DFT results

V_O in low-density a-InGaZnO4 (5.53 g/cm³), independent structural model 4 with 168 atoms by DD-PBE0 + transition-state theory with r2SCAN prefactors (remark: a learned potential made the glass; not checked against measurements; the highest saddle's energy is only estimated; corrected for the glass's own relaxation) -> log D (base 10, D in cm²/s) at 100 °C with EF pinned at the CBM and trapping in the 0 charge state -34.5, log D (base 10, D in cm²/s) at 200 °C with EF pinned at the CBM and trapping in the 0 charge state -27.3, log D (base 10, D in cm²/s) at 300 °C with EF pinned at the CBM and trapping in the 0 charge state -22.4, log D (base 10, D in cm²/s) at 400 °C with EF pinned at the CBM and trapping in the 0 charge state -19.0